polar orthorhombic (Pca21) Hf0.5Zr0.5O2 with Lu on 12.5% of the cation sites and Ta on 12.5% of the cation sites, stress-free, one quasi-random Hf12Zr12Lu4Ta4O64 cell, uniform polarization reversal with the polar and spacer layers swapping roles
functional: r2SCAN+rVV10
remark: not checked against measurements
energy of the switched state relative to the initial state, with the dopant sites unchanged: -6.0 meV per formula unit
spontaneous polarization Ps (half the switched charge along c): 53.6 μC cm⁻²

polar orthorhombic (Pca21) Hf0.5Zr0.5O2 with Al on 6.25% of the cation sites and Ta on 6.25% of the cation sites, stress-free, one quasi-random Hf14Zr14Al2Ta2O64 cell, uniform polarization reversal with the polar and spacer layers swapping roles
functional: GGA-PBEsol
remark: not checked against measurements
energy of the switched state relative to the initial state, with the dopant sites unchanged: 9.2 meV per formula unit
spontaneous polarization Ps (half the switched charge along c): 49.1 μC cm⁻²

Nb- and N-doped o-Hf0.5Zr0.5O2 (Pca2₁), Nb on 6.25% of cation sites and N on 3.12% of anion sites, σ = 0, one Hf15Zr15Nb2O62N2 SQS supercell, coherent polarization reversal with polar/spacer layer exchange
functional: GGA-PBEsol
remark: not checked against measurements
energy of the switched state relative to the initial state, with the dopant sites unchanged: 4.4 meV per formula unit
spontaneous polarization Ps (half the switched charge along c): 55.3 μC cm⁻²

orthorhombic Pca2_1 HfO2 with La and Ce on 6.25% and 3.12% of the cation sites and compensating V_O on 1.56% of the O sites, σ = 0, one Hf29La2CeO63 SQS supercell, coherent polarization reversal with polar/spacer layer exchange
functional: GGA-PBEsol
remark: not checked against measurements
energy of the switched state relative to the initial state, with the dopant sites unchanged: 17.6 meV per formula unit
spontaneous polarization Ps (half the switched charge along c): 45.6 μC cm⁻²